Calculated properties

According to r2SCAN+rVV10, an inhibitor layer of phenylphosphonic acid (bound by PhPO3H2 + OH* → PC6H5O3* + H* + H2O) on a-HfO₂ (6.7 OH/nm²) (1.19 nm² surface unit cell, packing density 0.8 molecules/nm²) (remark: one patch of a glass that a learned potential made; the first product reacted further) has a mean oxygen-hafnium bond length to the surface of 2.05 angstrom, an average Bader charge on each molecule's largest adsorbed fragment of -1.50 e and a change in the surface-normal dipole moment per cell compared with the uninhibited surface, positive if its positive end is on the vacuum side of -0.38 e Å.
At the HSE06-D3(BJ)//r2SCAN+rVV10 level, the etch step (*N)3Si(NH2) + HF(g) + HF(g) → (*N)3SiF + HF(g) + NH3(g) (HF replacing NH2, with a second HF as the proton's relay) on a-Si₃N₄ with 4.3 NH₂/nm² and 4.3 NH/nm² (initial coordination shell of the reacting Si: 4 N at 1.72, 1.75, 1.77 and 1.77 Å, scissile bond 1.72 Å, supercell area 1.16 nm²) (remark: one patch of a glass that a learned potential made; one site of one small amorphous model; the surface is metastable, as it has a lower form) shows a theoretical initial thin-slab band gap including surface states of 4.34 eV, an E_HOMO (slab, before reaction, vs. vacuum) of -5.17 eV and a slab conduction band minimum (CBM) including surface states, relative to vacuum, before reaction of -0.83 eV.
At the HSE06 (relaxed in HSE06) level, an O vacancy in amorphous In-Ga-Zn oxide (In:Ga:Zn = 1:1:2) (162-atom sample no. 3) (remark: a learned potential made the glass; not checked against measurements) shows a percolation threshold energy for long-range hopping above the most stable site, charge state +2 of 1.63 eV.
According to r2SCAN+rVV10//rev-vdW-DF2, C40 TaSi2 in P6422 has a ΔHf(298 K), harmonic approximation of -0.485 eV/atom.
According to RPBE, the (C_N–Hᵢ) defect complex in h-BN (at the measured lattice, charge 0, C3v symmetry, local vibrational mode: the only one, mainly a stretch of C-H) has a harmonic vibrational wavenumber of 2928 cm⁻¹.
At the r²SCAN level, dissolved Si in zirconium nitride ZrN in Fm-3m (rich limits from the elemental reference phases or the onset of spontaneous vacancy formation, neglecting secondary compound phases) (remark: not checked against measurements; this route is in doubt) shows an activation energy for interstitial diffusion at equilibrium under Zr-rich conditions, referenced to the most stable site of 7.78 eV and an activation energy for interstitial diffusion at equilibrium under N-rich conditions, referenced to the most stable site of 7.52 eV.
At the RPBE//rev-vdW-DF2 level, the reaction NH* + O* → OH* + N* on Si-terminated C54-TiSi2(111) shows an energy barrier measured from the isolated adsorbed reactants of 0.69 eV.
At the LAK on r2SCAN geometries level, an In atom (neighbours O at 2.12, 2.15, 2.16, 2.22, 2.38 and 2.63 Å; nearest metal Ga at 3.00 Å; 2.86 Å from the defect) at an O vacancy (charge +2; the missing O was bonded to 3 In; nearest metals In at 2.4 Å, In at 2.6 Å, In at 2.9 Å, In at 2.9 Å and Zn at 3.2 Å) in amorphous In-Ga-Zn oxide (In:Ga:Zn = 10:1:1) (remark: such values missed their lab check, which had only other elements; a learned potential made the glass; the sign means little, as η is near 1) shows a ¹¹⁵In NQCC (C_Q) of -193 MHz and a quadrupolar asymmetry parameter ηQ of 0.91.
At the PBEsol (partly with r2SCAN force constants) + T-matrix and Boltzmann transport level, S on O's site in alpha-Al2O3 in R-3c (neutral, 1e20 defects/cm³, averaged over directions) (remark: the same calculation in r2SCAN missed its lab check) shows a reduction in lattice thermal conductivity at room temperature of 15 % and a 300 K thermal resistivity rise due to defects of 4.7 m K/kW.
According to r2SCAN with HSE06 band edges, the Ir_Si defect in zinc blende GeSi in F-43m (under the most favourable growth conditions for the dopant, Δμ_Ir = -1.78 eV and Δμ_Si = 0 eV relative to the elemental phases) (remark: not checked against measurements) has a formation energy (charge +1, Fermi level at VBM) of 2.45 eV, a formation energy (charge 0, Fermi level at VBM) of 2.91 eV, a formation energy (charge -1, Fermi level at VBM) of 3.82 eV, a formation energy (charge -2, Fermi level at VBM) of 5.30 eV and a formation energy (EF = Eg/2) of 2.91 eV.
According to optB86b-vdW, antiparallel bilayer PtS₂ halfway between the AbC AcB and AbC BaC stackings (out-of-plane pressure of 1 GPa, stacking labeled bottom to top, anions in uppercase) (remark: not checked against measurements; sensitive to the choice of valence shells) has an energy (enthalpy) with respect to AbC AcB stacking of 33.91 meV per unit cell and a vertical separation between the closest atomic planes of neighboring layers of 2.810 angstrom.
At the RPBE//rev-vdW-DF2 level, RuOF* dissociation to RuO* + F* on B/Ru(0001) with 23.6 B atoms/nm² (surface cell area 1.02 nm²) (remark: the layer has a lower arrangement that the search missed; the surface itself rearranges; the search may have missed a lower arrangement of the layer; only an estimate, as no saddle converged) shows a change in transition-state energy from the clean surface, with both energies relative to the gas of -2.34 eV.
At the optB88-vdW//rev-vdW-DF2 level, the acetylacetonate species Zn(C₂H₅)(acac) adsorbed on the (0001) face of cobalt (acac: acetylacetonate) (remark: the same calculation in rev-vdW-DF2 missed its lab check; a bond is so stretched that an adsorbate may be little more than its pieces; some starts fell apart, so it may be short-lived) shows a surface binding energy of the adsorbate, Eb (negative if bound) of -1.67 eV and a formation energy (reference phases: Zn(s), CH₄(g), H₂O(g), H₂(g)) of 5.11 eV.
According to rev-vdW-DF2//r2SCAN+rVV10, the etch step (*O)3Si(CH3) + HF(g) + H2O(g) → (*O)2SiF(CH3) + *OH + H2O(g) (HF breaking the Si-O back bond, with H2O as the proton's relay) on hydroxylated (101) face of α-cristobalite (SiO₂) bearing 4.9 Q³ silanols per nm² (1.63 nm² surface cell) (remark: r2SCAN+rVV10 missed its lab check on barriers) has an energy barrier from the adsorbed reactants to the transition state of 1.68 eV, a transition-state energy minus the sum of the isolated reactant energies of 0.36 eV and an activation energy Ea of the reverse reaction from an intermediate of 0.12 eV.
At the LAK level, an oxygen vacancy in an O-excess (6.2 nm⁻²) stack of amorphous HfO₂ between W(110) electrodes (N = 8.8×10¹³ cm⁻², 1.4 Å from the electrode's outermost plane at interface 2, site with 1 Hf and 3 W bonds) (remark: one site in one model; only its sign was checked against measurements) shows a change in electron barrier height, ΔΦB,n (positive = higher EWF) of 0.11 eV.
According to r2SCAN+rVV10, the Co_In defect in indium aluminum arsenide In₃AlAs₄ in P-43m (ordered alloy) has an unpaired-spin count for q = -1 of 3 and a Co local moment for q = -1 (PAW sphere) of 2.25 μ_B.